Calculated properties

W2STe3 in Pm, #6; LDA; density of states within about 0.4 eV of the Fermi energy 0.276 states/eV per atom
FePtMn6 in P-6m2, #187; GGA-PBEsol; density of states within about 0.4 eV of the Fermi energy 1.153 states/eV per atom